Computed values

According to PBEsol, Pb2HfSnO6 (P4/mmm, no. 123) has a volume of 13.7 Å³/atom.